Computed values

- bare Pd(111), C atom (bonded to H and 2 C, and to Pd of the surface) of intact adsorbed hexafluoroacetylacetone (enol), coverage 0.95 per nm²: RPBE ΔSCF on r2SCAN+rVV10 geometries (remark: its lab check passed, but had no case like this) C 1s core-level binding energy relative to E<sub>F</sub> (calibrated against one experimental peak) 284.29 eV
- tantalum nitride (P-6m2, hexagonal), Cd impurity, chemical potentials bounded by the elemental phases or spontaneous vacancy formation, competing compounds not considered: r2SCAN (remark: this method missed its lab check; a structure wasn't relaxed in its final electronic state; may not be converged with the cell's size; this route is in doubt) Q (V_N mechanism, equilibrium, Ta-rich, from the most stable site) 11.32 eV, equilibrium E<sub>a</sub> for N-vacancy-assisted diffusion from the ground-state site, N-rich 19.28 eV